Simulation summary

Calculations on Os₂Nb₄B₃ (Pmma) with DFT (r2SCAN) yield a total magnetic moment per atom of 0.00 μB per atom.
Calculations on Fe₂ZnRb₄GeS₈ (P2) with DFT (r2SCAN) yield a mass per unit volume of 3.18 g/cm^3 and a cohesive energy per atom of 3.56 eV/atom.
Calculations on molybdenum disulfide (MoS₂) (Imm2) with DFT (PBE) yield a ΔH_f of -0.66 eV/atom. Measurements on MoS2 (molybdenite, C7, P63/mmc) find a formation enthalpy of -276.1 kJ/mol (298.15 K).
Calculations on FeMgCsS₃ (Cmcm) with r²SCAN+rVV10 yield a total magnetic moment per atom of 0.00 μB per atom.
With DFT (r2SCAN), we obtain for AgK₂F₆ (C2/m) a maximum atomic magnetic moment μ_max of 0.37 μ_B, a saturation magnetisation μ_0M_s of 0.00 T and a ferromagnetic stabilization energy relative to the lowest competing magnetic order of -3 meV per magnetic atom.
Calculations on AgBa2InO4 (P4/mmm) with DFT (r2SCAN) yield a calculated energy gap of 1.69 eV.
Calculations on Ta₄Li₄S₁₁ (C2/m) with DFT (r2SCAN) yield a ΔH_f of -1.21 eV/atom.
With an optimally tuned hybrid with spin-orbit coupling, we obtain for TlK₃O₃ (C2/m) a calculated energy gap of 3.59 eV.
Calculations on RhCoLu₂O₆ (P2₁/c) with r²SCAN+U yield a bulk modulus K of 223 GPa.
With DFT (PBEsol), we obtain for lithium orthothiostannate (Li₄SnS₄) (Fmm2) a ΔH_f of -0.99 eV/atom.
With DFT (r2SCAN), we obtain for Ra2FeMoO6 (R-3m) a ΔH_f of -2.48 eV/atom.
With r²SCAN+U fit to orders, Monte Carlo, we obtain for rock-salt cobalt(II) oxide (Fm-3m) (transition: Néel) a T_N from exchange constants fitted to spin-configuration energies of 283 K. Measurements on CoO (Fm-3m) find a Néel temperature of 289 K (rock-salt).